reaction Ir(CH2CHCH2)3(g) + 6 HCHO(g) → Ir(s) + 9/2 C2H4(g) + 6 CO(g) + 9/2 H2(g)
functional: rev-vdW-DF2
remark: this method missed its lab check, putting depositions too far uphill
electronic energy of reaction: 2.32 eV
Gibbs free energy of reaction at 200 °C and 1 bar partial pressure of each gas: -4.06 eV
Gibbs free energy of reaction at 300 °C and 1 bar partial pressure of each gas: -5.18 eV
Gibbs free energy of reaction at 400 °C and 1 bar partial pressure of each gas: -6.31 eV

the reaction Co(iPr-amd)2(g) + 3/2 Al(CH3)2Cl(g) → CoAl(s) + 1/2 AlCl3(g) + 17/6 CH3CHCH2(g) + 2 CH3CN(g) + 2 HCN(g) + 9/2 CH4(g), iPr-amd: N,N'-diisopropylacetamidinate
functional: r2SCAN+rVV10//rev-vdW-DF2
remark: this method missed its lab check, putting depositions too far uphill
electronic energy of reaction: 4.27 eV
Gibbs free energy of reaction at 200 °C and 1 bar partial pressure of each gas: -3.23 eV
Gibbs free energy of reaction at 300 °C and 1 bar partial pressure of each gas: -4.62 eV
Gibbs free energy of reaction at 400 °C and 1 bar partial pressure of each gas: -6.00 eV

reaction RhCp(CO)2(g) + 5/4 O2(g) → Rh(s) + 3/4 CpH(g) + CO2(g) + 9/4 CO(g) + 1/4 H2O(g)
functional: RPBE//rev-vdW-DF2
remark: this method missed its lab check, putting depositions too far uphill
electronic energy of reaction: -3.48 eV
Gibbs free energy of reaction at 200 °C and 1 bar partial pressure of each gas: -4.90 eV
Gibbs free energy of reaction at 300 °C and 1 bar partial pressure of each gas: -5.18 eV
Gibbs free energy of reaction at 400 °C and 1 bar partial pressure of each gas: -5.45 eV

reaction Ru(acac)2(CO)2(g) + 6 (CH3)2NNH2(g) → Ru(s) + 6 CH3NCH2(g) + 6 HCN(g) + 6 CO(g) + 13 H2(g), acac: acetylacetonate
functional: rev-vdW-DF2
remark: this method missed its lab check, putting depositions too far uphill
electronic energy of reaction: 19.65 eV
Gibbs free energy of reaction at 200 °C and 1 bar partial pressure of each gas: -0.93 eV
Gibbs free energy of reaction at 300 °C and 1 bar partial pressure of each gas: -4.39 eV
Gibbs free energy of reaction at 400 °C and 1 bar partial pressure of each gas: -7.88 eV

reaction 1/2 Ni2Si(s) + SiH2I2(g) → NiSi(s) + 1/2 SiI4(g) + H2(g)
functional: RPBE//rev-vdW-DF2
remark: not checked against measurements
electronic energy of reaction: -0.09 eV
Gibbs free energy of reaction at 200 °C and 1 bar partial pressure of each gas: -0.26 eV
Gibbs free energy of reaction at 300 °C and 1 bar partial pressure of each gas: -0.29 eV
Gibbs free energy of reaction at 400 °C and 1 bar partial pressure of each gas: -0.32 eV

reaction Ru(C6H6)(chd)(g) + 6 Al(C2H5)3(g) → RuAl6(s) + 2 C6H6(g) + 17/2 C2H4(g) + 19/2 C2H6(g) + 1/2 H2(g), chd: 1,3-cyclohexadiene
functional: RPBE//rev-vdW-DF2
remark: this method missed its lab check, putting depositions too far uphill
electronic energy of reaction: -4.86 eV
Gibbs free energy of reaction at 200 °C and 1 bar partial pressure of each gas: -13.25 eV
Gibbs free energy of reaction at 300 °C and 1 bar partial pressure of each gas: -14.88 eV
Gibbs free energy of reaction at 400 °C and 1 bar partial pressure of each gas: -16.46 eV

reaction MoOCl4(g) + 2 CH3CH2OH(g) → Mo(s) + 2 CH3CHO(g) + 1/2 O2(g) + 4 HCl(g)
functional: optB88-vdW//rev-vdW-DF2
remark: this method missed its lab check, putting depositions too far uphill
electronic energy of reaction: 5.22 eV
Gibbs free energy of reaction at 200 °C and 1 bar partial pressure of each gas: 2.32 eV
Gibbs free energy of reaction at 300 °C and 1 bar partial pressure of each gas: 1.83 eV
Gibbs free energy of reaction at 400 °C and 1 bar partial pressure of each gas: 1.33 eV

the reaction Co(acac)2(g) + 2 SiH3Cl(g) → CoSi2(s) + 2 CH3CCH(g) + 2 HCHO(g) + 2 CO(g) + 3 H2(g) + 2 HCl(g), acac: acetylacetonate
functional: optB88-vdW//rev-vdW-DF2
remark: this method missed its lab check, putting depositions too far uphill
electronic energy of reaction: 8.47 eV
Gibbs free energy of reaction at 200 °C and 1 bar partial pressure of each gas: 2.08 eV
Gibbs free energy of reaction at 300 °C and 1 bar partial pressure of each gas: 0.93 eV
Gibbs free energy of reaction at 400 °C and 1 bar partial pressure of each gas: -0.23 eV